According to GW (G0W0@r2SCAN), neutral V<sub>Se</sub> (site 2 of 3) in Pb<sub>4</sub>SnSe<sub>5</sub> (C2/m, No. 12) (cell size N<sub>atoms</sub> = 30) (remark: doubtful) has a calculated widest DOS gap near the Fermi level E<sub>F</sub> of 0.383 eV and a calculated ε(lowest unoccupied) − ε(highest occupied) of 0.383 eV. According to r2SCAN+rVV10, neutral Cr<sub>Ti</sub> in Ti<sub>2</sub>Cr<sub>2</sub>CN<sub>3</sub> (R-3m, No. 166) (cell size N<sub>atoms</sub> = 32) has an average DOS within approximately ±0.4 eV of the Fermi level of 0.465 states/eV per atom, a spin polarization near E<sub>F</sub> of 37.57 %, a net spin magnetisation per cell of 21.78 μB and a maximum spin magnetic moment on a single atom of 2.423 μB. At the optB88-vdW level, LaCrP<sub>2</sub>O<sub>8</sub> (P-3, No. 147) shows a maximum spin magnetic moment on a single atom of 2.728 μB. According to PBEsol, Ti<sub>V</sub> in V<sub>2</sub>W<sub>3</sub>N<sub>5</sub> (P-6m2, No. 187) (site fraction 1/8) (remark: doubtful: the cell may not be fully relaxed) has an average DOS within approximately ±0.4 eV of the Fermi level of 0.377 states/eV per atom. At the SevenNet-0 (machine-learned potential) level, gamma-manganese dioxide(001) (C2/m, No. 12) (thickness t = 10.5 Å) (remark: not the ground state) shows a surface energy σ of 0.5 J m-2. At the r2SCAN+D3(BJ) level, Po<sub>2</sub>As<sub>2</sub>Se (C2/m, No. 12) shows a lattice parameter along the a axis of 6.982 Å, a unit-cell edge length b of 4.033 Å, a c lattice constant of 10.10 Å, a ρ<sub>calc</sub> of 7.759 g cm⁻³, an average nearest-neighbor distance ⟨d<sub>NN</sub>⟩ of 2.851 Å and an average distance d<sub>avg</sub> from As to the 6 nearest atoms of 2.856 Å. According to r2SCAN, Ta5Pd (Cmmm) has a ρ<sub>calc</sub> of 16.03 g cm⁻³, an average nearest-neighbor distance ⟨d<sub>NN</sub>⟩ of 2.791 Å, a lattice parameter along the a axis of 4.679 Å, a unit-cell edge length b of 13.52 Å, a c lattice constant of 3.312 Å and an average distance d<sub>avg</sub> from Ta to the 8 nearest atoms of 2.830 Å. At the PBEsol level, a neutral Hf vacancy in HfMoCr4 (F-43m) (24-atom cell) shows an average DOS within approximately ±0.4 eV of the Fermi level of 0.844 states/eV per atom. According to LAK, Bi2InFeO6 (R3) has a maximum spin magnetic moment on a single atom of 4.129 μB. According to r2SCAN, neutral Zr<sub>Ga</sub> in Zr<sub>4</sub>GaSnN<sub>2</sub> (P-6m2, No. 187) (32-atom supercell, referenced to the pure elements) (remark: doubtful) has a defect formation enthalpy ΔH<sub>f</sub> of 1.6 eV. At the LDA level, ZrTi<sub>2</sub>Mn(110) (P4/mmm, No. 123) (thickness t = 8.5 Å) (remark: doubtful: it includes the strain energy of another functional's geometry) shows a surface energy σ of 2.1 J m-2. At the r2SCAN level, Y<sub>2</sub>ZnSi (C2/m, No. 12) shows a calculated E<sub>gap</sub> of 0.0 eV. According to r2SCAN, ScB<sub>4</sub>(100) (P4/mbm, No. 127) (thickness t = 3.5 Å) has an E<sub>vac</sub> − E<sub>F</sub> of 4.2 eV. At the optPBE-vdW level, Sn<sub>Mo</sub> in cubic perovskite BaMoO<sub>3</sub> (site fraction 1/8) (remark: doubtful: it includes the strain energy of another functional's geometry) shows a substitution energy of 2.2 eV. According to r2SCAN, Pt<sub>3</sub>TiNi<sub>2</sub>Al<sub>9</sub> (R3, No. 146) has a volume per atom of 16 A^3/atom. At the PET-MAD-S 1.6+D3(BJ) (machine-learned potential) level, MgCd<sub>2</sub>S<sub>3</sub> (P-3m1, No. 164) shows a volume per atom of 19 A^3/atom.